{"compound": "Sc3ZrNi2", "space_group": "#26", "method": "DFT (r2SCAN)", "imaginary part of the interband dielectric function at 3 eV": 16, "imaginary part of the interband dielectric function at 5 eV": 7.4}
{"compound": "Sc3RhAl3Si2", "space_group": "#189", "method": "DFT (r2SCAN)", "imaginary part of the interband dielectric function at 3 eV": 17, "imaginary part of the interband dielectric function at 5 eV": 9.5}
{"compound": "V2WIr5", "space_group": "#55", "method": "DFT (r2SCAN)", "imaginary part of the interband dielectric function at 3 eV": 30, "imaginary part of the interband dielectric function at 5 eV": 10}
{"compound": "Y3ReB7", "space_group": "#63", "method": "DFT (r2SCAN)", "imaginary part of the interband dielectric function at 3 eV": 12, "imaginary part of the interband dielectric function at 5 eV": 9.2}
{"compound": "NiPdGaAl", "space_group": "#216", "method": "DFT (r2SCAN)", "imaginary part of the interband dielectric function at 3 eV": 14, "imaginary part of the interband dielectric function at 5 eV": 7.5}
{"compound": "Y2ScPtGa3Ge2", "space_group": "#38", "method": "DFT (r2SCAN)", "imaginary part of the interband dielectric function at 3 eV": 19, "imaginary part of the interband dielectric function at 5 eV": 9.0}
{"compound": "Mg8Pd2Bi", "space_group": "#12", "method": "DFT (r2SCAN)", "imaginary part of the interband dielectric function at 3 eV": 7.8, "imaginary part of the interband dielectric function at 5 eV": 3.6}
{"compound": "CaRh3Ga2", "space_group": "#191", "method": "DFT (r2SCAN)", "imaginary part of the interband dielectric function at 3 eV": 7.0, "imaginary part of the interband dielectric function at 5 eV": 5.8}
{"compound": "CaRuAl4", "space_group": "#51", "method": "DFT (r2SCAN)", "imaginary part of the interband dielectric function at 0.5 eV": 38, "imaginary part of the interband dielectric function at 0.75 eV": 22, "imaginary part of the interband dielectric function at 1 eV": 18, "imaginary part of the interband dielectric function at 1.25 eV": 12, "imaginary part of the interband dielectric function at 1.5 eV": 13, "imaginary part of the interband dielectric function at 2 eV": 17}
{"compound": "Ba2IrPtZn6", "space_group": "#225", "method": "DFT (r2SCAN)", "imaginary part of the interband dielectric function at 0.5 eV": 1.4, "imaginary part of the interband dielectric function at 0.75 eV": 5.7, "imaginary part of the interband dielectric function at 1 eV": 9.4, "imaginary part of the interband dielectric function at 1.25 eV": 5.3, "imaginary part of the interband dielectric function at 1.5 eV": 2.7, "imaginary part of the interband dielectric function at 2 eV": 7.2}
{"compound": "Sr2CaZnN", "space_group": "#123", "method": "r2SCAN+rVV10", "imaginary part of the interband dielectric function at 3 eV": 7.6, "imaginary part of the interband dielectric function at 5 eV": 3.2}
{"compound": "Mg3Ga11", "space_group": "#71", "method": "DFT (r2SCAN)", "imaginary part of the interband dielectric function at 3 eV": 13, "imaginary part of the interband dielectric function at 5 eV": 2.3}
{"compound": "Zr2NiAl8", "space_group": "P4/mmm", "method": "DFT (r2SCAN)", "imaginary part of the interband dielectric function at 3 eV": 16, "imaginary part of the interband dielectric function at 5 eV": 14}
{"compound": "Ca2Ir2In", "space_group": "#15", "method": "DFT (r2SCAN)", "imaginary part of the interband dielectric function at 3 eV": 14, "imaginary part of the interband dielectric function at 5 eV": 4.9}
{"compound": "Ni2Rh2GeSi", "space_group": "#99", "method": "DFT (r2SCAN)", "imaginary part of the interband dielectric function at 3 eV": 15, "imaginary part of the interband dielectric function at 5 eV": 8.9}
{"compound": "YCo3Ni2", "space_group": "P6/mmm", "method": "DFT (r2SCAN)", "imaginary part of the interband dielectric function at 0.5 eV": 91, "imaginary part of the interband dielectric function at 0.75 eV": 67, "imaginary part of the interband dielectric function at 1 eV": 42, "imaginary part of the interband dielectric function at 1.25 eV": 31, "imaginary part of the interband dielectric function at 1.5 eV": 25, "imaginary part of the interband dielectric function at 2 eV": 22}
{"compound": "Mg4Ga2Bi", "space_group": "I-4m2", "method": "DFT (r2SCAN)", "imaginary part of the interband dielectric function at 3 eV": 16, "imaginary part of the interband dielectric function at 5 eV": 3.5}
{"compound": "Mg2Pd4Ga3", "space_group": "#12", "method": "DFT (r2SCAN)", "imaginary part of the interband dielectric function at 0.5 eV": 69, "imaginary part of the interband dielectric function at 0.75 eV": 41, "imaginary part of the interband dielectric function at 1 eV": 29, "imaginary part of the interband dielectric function at 1.25 eV": 20, "imaginary part of the interband dielectric function at 1.5 eV": 15, "imaginary part of the interband dielectric function at 2 eV": 9.6}
{"compound": "CaYRh4Ge4", "space_group": "#123", "method": "DFT (r2SCAN)", "imaginary part of the interband dielectric function at 0.5 eV": 40, "imaginary part of the interband dielectric function at 0.75 eV": 30, "imaginary part of the interband dielectric function at 1 eV": 24, "imaginary part of the interband dielectric function at 1.25 eV": 24, "imaginary part of the interband dielectric function at 1.5 eV": 19, "imaginary part of the interband dielectric function at 2 eV": 16}
{"compound": "RhPt2Ge4", "space_group": "#12", "method": "DFT (r2SCAN)", "imaginary part of the interband dielectric function at 3 eV": 15, "imaginary part of the interband dielectric function at 5 eV": 12}
{"compound": "VRh2Cu", "space_group": "Pmmn", "method": "DFT (r2SCAN)", "imaginary part of the interband dielectric function at 0.5 eV": 57, "imaginary part of the interband dielectric function at 0.75 eV": 57, "imaginary part of the interband dielectric function at 1 eV": 59, "imaginary part of the interband dielectric function at 1.25 eV": 49, "imaginary part of the interband dielectric function at 1.5 eV": 51, "imaginary part of the interband dielectric function at 2 eV": 45}
{"compound": "LiV2B6", "space_group": "#191", "method": "DFT (r2SCAN)", "imaginary part of the interband dielectric function at 0.5 eV": 52, "imaginary part of the interband dielectric function at 0.75 eV": 40, "imaginary part of the interband dielectric function at 1 eV": 32, "imaginary part of the interband dielectric function at 1.25 eV": 38, "imaginary part of the interband dielectric function at 1.5 eV": 34, "imaginary part of the interband dielectric function at 2 eV": 25}
{"compound": "Y6Ru2Ga", "space_group": "#71", "method": "DFT (r2SCAN)", "imaginary part of the interband dielectric function at 0.5 eV": 57, "imaginary part of the interband dielectric function at 0.75 eV": 36, "imaginary part of the interband dielectric function at 1 eV": 35, "imaginary part of the interband dielectric function at 1.25 eV": 32, "imaginary part of the interband dielectric function at 1.5 eV": 28, "imaginary part of the interband dielectric function at 2 eV": 21}
{"compound": "Mg14CuZn", "space_group": "#187", "method": "DFT (r2SCAN)", "imaginary part of the interband dielectric function at 3 eV": 3.1, "imaginary part of the interband dielectric function at 5 eV": 0.69}